DFT results

crystal & space group & method & result \\
\hline
ordered Rb$_{0.25}$K$_{0.75}$H & Pm$\bar{3}$m, No. 221 & r2SCAN+SOC & valence-band spin-splitting energy 0.00 meV; k-linear spin-splitting coefficient of the valence band 0.00 eV Å; conduction-band split-off energy 0.002 eV; magnitude of the conduction-band spin splitting 0.00 meV; conduction-band spin-splitting constant α 0.00 eV Å \\
Ca$_{3}$Y$_{2}$Si$_{3}$O$_{12}$ & Ia$\bar{3}$d, No. 230 & r2SCAN+SOC & valence-band spin-splitting energy 0.00 meV; k-linear spin-splitting coefficient of the valence band 0.00 eV Å; magnitude of the conduction-band spin splitting 0.00 meV; conduction-band spin-splitting constant α 0.00 eV Å \\
FrLiSe & P4/nmm, No. 129 & r2SCAN+SOC & valence-band spin-splitting energy 0.00 meV; k-linear spin-splitting coefficient of the valence band 0.00 eV Å; magnitude of the conduction-band spin splitting 0.00 meV; conduction-band spin-splitting constant α 0.00 eV Å \\
C13H9CdNO4 & C2/c & r2SCAN+SOC & valence-band spin-splitting energy 0.00 meV; k-linear spin-splitting coefficient of the valence band 0.00 eV Å; magnitude of the conduction-band spin splitting 0.00 meV; conduction-band spin-splitting constant α 0.00 eV Å \\
Cs$_{2}$YP$_{2}$S$_{7}$ & C2, No. 5 & r2SCAN+SOC & valence-band spin-splitting energy 6 meV; magnitude of the conduction-band spin splitting 3 meV \\
Cs3AuSe2 & R-3c & r2SCAN+SOC & valence-band spin-splitting energy 0.00 meV; k-linear spin-splitting coefficient of the valence band 0.00 eV Å; magnitude of the conduction-band spin splitting 0.00 meV; conduction-band spin-splitting constant α 0.00 eV Å \\
C22H16O2 & Pc & r2SCAN+SOC & valence-band spin-splitting energy 0.00 meV; magnitude of the conduction-band spin splitting 0.00 meV \\
CaLa$_{2}$ZrO$_{6}$ & R3, No. 146 & r2SCAN+SOC & valence-band spin-splitting energy 19 meV; magnitude of the conduction-band spin splitting 23 meV; conduction-band spin-splitting constant α 0.10 eV Å \\
Fr$_{2}$ThO$_{3}$ & C2/m, No. 12 & r2SCAN+SOC & valence-band spin-splitting energy 0.00 meV; k-linear spin-splitting coefficient of the valence band 0.00 eV Å; magnitude of the conduction-band spin splitting 0.00 meV; conduction-band spin-splitting constant α 0.00 eV Å \\
Cs3SnTe3 & C2/c & r2SCAN+SOC & valence-band spin-splitting energy 0.00 meV; k-linear spin-splitting coefficient of the valence band 0.00 eV Å; magnitude of the conduction-band spin splitting 0.00 meV; conduction-band spin-splitting constant α 0.00 eV Å \\
MgCdTeSe & R3m & r2SCAN+SOC & valence-band spin-splitting energy 0.00 meV; magnitude of the conduction-band spin splitting 0.00 meV; conduction-band spin-splitting constant α 0.06 eV Å \\
LiBaAgS2 & Cmme & r2SCAN+SOC & valence-band spin-splitting energy 0.00 meV; k-linear spin-splitting coefficient of the valence band 0.00 eV Å; magnitude of the conduction-band spin splitting 0.00 meV; conduction-band spin-splitting constant α 0.00 eV Å \\
Ba2ZnF6 & P21/c & r2SCAN+SOC & valence-band spin-splitting energy 0.00 meV; k-linear spin-splitting coefficient of the valence band 0.00 eV Å; magnitude of the conduction-band spin splitting 0.00 meV; conduction-band spin-splitting constant α 0.00 eV Å \\
LiAl(IO$_{3}$)$_{4}$ & P$\bar{1}$, No. 2 & r2SCAN+SOC & valence-band spin-splitting energy 0.00 meV; k-linear spin-splitting coefficient of the valence band 0.00 eV Å; magnitude of the conduction-band spin splitting 0.00 meV; conduction-band spin-splitting constant α 0.00 eV Å \\
C$_{18}$H$_{14}$O$_{2}$S$_{2}$ & P$\bar{1}$, No. 2 & r2SCAN+SOC & valence-band spin-splitting energy 0.00 meV; k-linear spin-splitting coefficient of the valence band 0.00 eV Å; magnitude of the conduction-band spin splitting 0.00 meV; conduction-band spin-splitting constant α 0.00 eV Å \\
C$_{17}$H$_{16}$N$_{2}$S$_{3}$ & P$\bar{1}$, No. 2 & r2SCAN+SOC & valence-band spin-splitting energy 0.00 meV; k-linear spin-splitting coefficient of the valence band 0.00 eV Å; magnitude of the conduction-band spin splitting 0.00 meV; conduction-band spin-splitting constant α 0.00 eV Å \\
Bi$_{3}$InTa$_{4}$O$_{16}$ & P1, No. 1 & r2SCAN+SOC & valence-band spin-splitting energy 6 meV; k-linear spin-splitting coefficient of the valence band 0.07 eV Å; magnitude of the conduction-band spin splitting 210 meV \\
LiPaCS & R-3m & r2SCAN+SOC & valence-band spin-splitting energy 0.00 meV; k-linear spin-splitting coefficient of the valence band 0.00 eV Å; magnitude of the conduction-band spin splitting 0.00 meV; conduction-band spin-splitting constant α 0.00 eV Å \\
PbZnBr$_{4}$ & I4$_{1}$/amd, No. 141 & r2SCAN+SOC & valence-band spin-splitting energy 0.00 meV; k-linear spin-splitting coefficient of the valence band 0.00 eV Å; magnitude of the conduction-band spin splitting 0.00 meV; conduction-band spin-splitting constant α 0.00 eV Å \\
C$_{13}$H$_{14}$N$_{2}$O$_{4}$S$_{2}$ & P2$_{1}$, No. 4 & r2SCAN+SOC & valence-band spin-splitting energy 0.00 meV; magnitude of the conduction-band spin splitting 0.00 meV \\
Na$_{5}$PS$_{4}$Cl$_{2}$ & Amm2, No. 38 & r2SCAN+SOC & valence-band spin-splitting energy 0.00 meV; magnitude of the conduction-band spin splitting 0.00 meV \\
YAg$_{3}$Co$_{4}$O$_{12}$ & Im$\bar{3}$, No. 204 & r2SCAN+SOC & valence-band spin-splitting energy 0.00 meV; k-linear spin-splitting coefficient of the valence band 0.00 eV Å; magnitude of the conduction-band spin splitting 0.00 meV; conduction-band spin-splitting constant α 0.00 eV Å \\
KRaBiTeO$_{6}$ & P4/nmm, No. 129 & r2SCAN+SOC & valence-band spin-splitting energy 0.00 meV; k-linear spin-splitting coefficient of the valence band 0.00 eV Å; magnitude of the conduction-band spin splitting 0.00 meV; conduction-band spin-splitting constant α 0.00 eV Å \\
NaSr$_{2}$InCl$_{6}$ & R3, No. 146 & r2SCAN+SOC & valence-band spin-splitting energy 2 meV; magnitude of the conduction-band spin splitting 0.00 meV; conduction-band spin-splitting constant α 0.07 eV Å \\